First-principles data

m-hafnium oxide, In(Hf)-Cu(i) pair, charge +1, spin 1/2, about C1 symmetry, nucleus: O with 1 Cu at 1.93 Å and 3 Hf at 2.15 to 2.21 Å, 1.93 Å from the atom with the most spin / r2SCAN on HSE06 geometries / ¹⁷O quadrupole coupling constant -3.37 MHz / site spin magnetisation (Voronoi-cell integration) 0.101 electrons